DFT results

rev-vdW-DF2 run on Pb2SeBr2 (R-3m, no. 166), under uniaxial strain of -2.4% in the [1-100] direction finished: hole effective mass m_h* harmonically averaged over directions = 0.504 mₑ, E(ε) − E(0) = 1.936 meV/atom, uniaxial stress (tension positive) = -0.754 GPa
GLLB-SC run on Ge4SF6 (R3, no. 146) finished: hole effective mass m_h* harmonically averaged over directions = 1.187 mₑ